First-principles data

Crystal	Symmetry	System	Theory	Result
La2TeF4	R-3m	temperature: 300	Boltzmann equation in PET-MAD, on a structure that the potential relaxed and DFT didn't	relative weight of the Wigner coherence term in κ_lat at 300 K (BTE with an ML interatomic potential) 10 %; four-phonon scattering rate normalized to the total rate for heat-carrying phonons at 300 K (BTE with MLP force constants) 8 %
Ba2HgAs2	#72	-	r2SCAN+rVV10	calculated Kane energy at the minimum direct band gap 0.01 eV